{"compound": "Nb2ZrZnO8", "space_group": "P2", "system": "Zr-site vacancy", "method": "r2SCAN with HSE06 band edges", "remark": "further charges may be stable", "no-phonon line energy for electron trapping by the defect in charge state 0 [eV]": 2.84, "relaxation energy E_rel (electron capture, initial charge 0) [eV]": 1.59, "peak emission energy Eem for electron capture at charge 0 (if radiative) [eV]": 1.25, "free-to-bound emission linewidth at 300 K (electron capture in charge state 0) [eV]": 0.87}